Calculated properties

a-Ge₀.₂₉Te₀.₀₇S₀.₆₄
functional: r2SCAN with HSE06's shift
remark: a learned potential made the glass; this method failed a lab check: Tauc gap, between like materials
theoretical Tauc optical gap: 2.29 eV

a-Si–C–N (41 at.% Si, 21 at.% C and 38 at.% N, 2.297 g/cm3)
functional: r2SCAN meta-GGA
remark: a learned potential made the glass
static dielectric constant ε_0: 7.73

a-Ta₀.₆₈Nb₀.₂₄La₀.₀₈O₂.₄₂
functional: r2SCAN+rVV10
remark: a learned potential made the glass
mass density ρ_m: 6.738 g/cm^3
elastic modulus (E): 89.9 GPa
average cation CN: 5.89
average bond distance: 2.024 Å
per-atom formation energy: -3.04 eV/atom

a-Ge₀.₃₅As₀.₁₆Te₀.₄₉
functional: r2SCAN with HSE06's shift
remark: a learned potential made the glass
refractive index at 1550 nm: 4.653

amorphous Al40Ta31Si29 oxide
functional: HSE06 hybrid DFT
remark: a learned potential made the glass
theoretical E_gap (incl. tail states): 4.98 eV

amorphous Fe₀.₈₅B₀.₁₅ alloy
functional: r2SCAN meta-GGA
remark: a learned potential made the glass
mass density ρ_m: 7.419 g/cm^3
mean coordination number (MCN): 12.2
average bond distance: 2.500 Å
per-atom formation energy: 0.0642 eV/atom

a-SiBOxNy (Si:B = 60:40, O:N = 52:48)
functional: r2SCAN+rVV10
remark: a learned potential made the glass
mass density ρ_m: 2.432 g/cm^3
elastic modulus (E): 122 GPa
average cation CN: 3.58
average bond distance: 1.600 Å
per-atom formation energy: -1.84 eV/atom

a-Si-H (6 at.% H, balance Si, 2.215 g/cm3)
functional: r2SCAN+rVV10
remark: a learned potential made the glass
elastic modulus (E): 108 GPa
average bond distance: 2.361 Å
per-atom formation energy: 0.263 eV/atom
pressure: -0.50 GPa